Crystal & Space group & System & Functional & Remark & Result \\
\hline
MgNiIn$_4$Al$_4$F$_{30}$(0 0 1) & P-1 & - & r2SCAN+rVV10 & about 0.5 eV less on a face of like energy; a learned potential puts a cut that couldn't be used 0.09 J/m² lower & VBM depth below vacuum (semi-local functional) 10.98 eV; electron affinity χ from a semilocal functional 8.89 eV \\
NaAs4S6Br & C2/m & (011) surface & r2SCAN+rVV10 & a learned potential puts a cut that couldn't be used 0.10 J/m² lower & VBM depth below vacuum (semi-local functional) 6.20 eV; electron affinity χ from a semilocal functional 4.60 eV \\
NiVTcO$_7$(0001) & P-3 & - & r2SCAN+U+rVV10 & - & VBM depth below vacuum (semi-local functional) 8.89 eV; electron affinity χ from a semilocal functional 6.49 eV \\
NiTiF$_8$(0 0 1) & Pnma & - & r2SCAN+rVV10 & a learned potential puts a cut that couldn't be used 0.08 J/m² lower & VBM depth below vacuum (semi-local functional) 10.50 eV; electron affinity χ from a semilocal functional 8.93 eV \\
Na3MgP2O6N & C2221 & (001) surface & r2SCAN+rVV10 & the crystal distorts in a learned potential & VBM depth below vacuum (semi-local functional) 5.11 eV; electron affinity χ from a semilocal functional 0.57 eV \\
(NH$_4$)$_2$W$_3$(S$_2$)$_6$S(10-10) & P31m & against: water & r2SCAN+rVV10 & - & VBM depth below vacuum (semi-local functional) 4.98 eV; electron affinity χ from a semilocal functional 3.12 eV \\
Rb$_6$Mg$_2$O$_5$(1 1 1) & P4$_2$/mnm & - & r2SCAN meta-GGA & a learned potential puts a cut that couldn't be used 0.06 J/m² lower & VBM depth below vacuum (semi-local functional) 2.61 eV; electron affinity χ from a semilocal functional 0.60 eV \\
Lu$_2$HgSe$_2$S$_2$(0001) & R-3m & - & r2SCAN+rVV10 & the crystal distorts in a learned potential & VBM depth below vacuum (semi-local functional) 6.89 eV; electron affinity χ from a semilocal functional 5.37 eV \\
NaLi$_5$MgTe$_4$(2 0 1) & Pmmn & against: InP & r2SCAN+rVV10 & - & VBM depth below vacuum (semi-local functional) 4.75 eV; electron affinity χ from a semilocal functional 1.74 eV \\
SrHf(BO$_3$)$_2$(10-14) & R-3c & - & r2SCAN+rVV10 & - & VBM depth below vacuum (semi-local functional) 7.78 eV; electron affinity χ from a semilocal functional 1.82 eV \\
Mg10P4N13F & Cm & (010) surface & r2SCAN+rVV10 & from the mean of two faces 1.4 eV apart & VBM depth below vacuum (semi-local functional) 4.33 eV; electron affinity χ from a semilocal functional 1.16 eV \\
Ca$_3$WO$_6$(11-20) & R3 & against: GaN & r2SCAN meta-GGA & about 0.4 eV less on a face of like energy & VBM depth below vacuum (semi-local functional) 6.66 eV; electron affinity χ from a semilocal functional 2.74 eV \\
Ac$_7$ZnGa$_3$ThN$_{12}$(0 1 0) & P-1 & - & r2SCAN+rVV10 & - & VBM depth below vacuum (semi-local functional) 3.63 eV; electron affinity χ from a semilocal functional 1.45 eV \\
Mg$_4$CdTe$_5$(0 0 1) & I-4m2 & against: water & r2SCAN+rVV10 & - & VBM depth below vacuum (semi-local functional) 5.75 eV; electron affinity χ from a semilocal functional 3.06 eV \\
SrPr$_2$Sc$_2$O$_7$(1 0 0) & Cmc2$_1$ & against: Si & r2SCAN+rVV10 & from the mean of two faces 0.5 eV apart; about 0.4 eV less on a face of like energy; 4f levels left out & VBM depth below vacuum (semi-local functional) 4.86 eV; electron affinity χ from a semilocal functional 0.42 eV \\
CsYTe$_2$(10-14) & R-3m & - & r2SCAN+rVV10 & - & VBM depth below vacuum (semi-local functional) 4.42 eV; electron affinity χ from a semilocal functional 2.86 eV \\
Sc$_2$Al$_2$Si$_{11}$C$_{11}$O$_6$(0001) & P3m1 & - & r2SCAN+rVV10 & - & VBM depth below vacuum (semi-local functional) 7.59 eV; electron affinity χ from a semilocal functional 5.64 eV \\
Nb$_2$WMo$_2$O$_{14}$(0 1 0) & Cm & - & r2SCAN+rVV10 & the crystal distorts in a learned potential & VBM depth below vacuum (semi-local functional) 8.66 eV; electron affinity χ from a semilocal functional 6.53 eV \\
K$_3$Al$_2$SbTe$_3$(1 0 0) & C2 & - & r2SCAN+rVV10 & about 1.3 eV more on a face of like energy & VBM depth below vacuum (semi-local functional) 2.52 eV; electron affinity χ from a semilocal functional 0.58 eV \\
MgCdGe$_2$As$_4$(1 1 0) & I-4 & against: TiO2 & r2SCAN+rVV10 & - & VBM depth below vacuum (semi-local functional) 5.17 eV; electron affinity χ from a semilocal functional 4.39 eV \\
LiMgGeS3 & P-31m & (0001) surface, atoms: as cut, against: water & r2SCAN+rVV10 & - & VBM depth below vacuum (semi-local functional) 3.13 eV; electron affinity χ from a semilocal functional 0.51 eV; driving force for photocatalytic hydrogen evolution at pH 7 (semilocal DFT) 3.51 eV; band-edge overpotential available for oxygen evolution at pH 7 from non-hybrid DFT -2.13 eV; limiting overpotential available for splitting neutral water from non-hybrid DFT -2.13 eV \\
KBa$_2$PCl$_2$(0001) & P6$_3$/mmc & - & r2SCAN+rVV10 & - & VBM depth below vacuum (semi-local functional) 1.09 eV; electron affinity χ from a semilocal functional -0.47 eV \\
RbAg$_2$VO$_4$(1 0 1) & I-42m & against: CdTe & r2SCAN+rVV10 & about 1.7 eV more on a face of like energy & VBM depth below vacuum (semi-local functional) 3.81 eV; electron affinity χ from a semilocal functional 2.14 eV \\
Na$_3$TlF$_6$(0 0 1) & P2$_1$/c & - & r2SCAN+rVV10 & about 0.9 eV more on a face of like energy & VBM depth below vacuum (semi-local functional) 7.94 eV; electron affinity χ from a semilocal functional 3.68 eV \\